Crystal & Symmetry & Functional & Result \\
\hline
ilmenite-type NaNbO$_{3}$ & - & r2SCAN & elastic constant (C11) 214 GPa; elastic constant (C12) 104 GPa; elastic constant (C13) 32.5 GPa; elastic constant (C33) 102 GPa; elastic constant (C44) 31.1 GPa; elastic constant (C14) 5.8 GPa \\
Y$_{3}$PdSi$_{3}$ & C2/m & r2SCAN & elastic constant (C11) 181 GPa; elastic constant (C12) 72.0 GPa; elastic constant (C13) 53.3 GPa; elastic constant (C22) 181 GPa; elastic constant (C23) 58.5 GPa; elastic constant (C33) 183 GPa \\